At the r2SCAN+U level, NiVO3 (P-1) shows a density of 5.32 g cm⁻³.